Rb₂PtF₆ (P3̄m1, no. 164), n-type conduction by r2SCAN with spin–orbit coupling (remark: The electrons are so heavy that they may hop rather than move in bands, which the calculation assumes) → Seebeck coefficient α for a doping density of 1e+18/cm³ at 600 K -829 uV/K, Seebeck coefficient α for a doping density of 1e+19/cm³ at 600 K -630 uV/K, Seebeck coefficient α for a doping density of 1e+20/cm³ at 600 K -432 uV/K, Seebeck coefficient α for a doping density of 1e+21/cm³ at 600 K -231 uV/K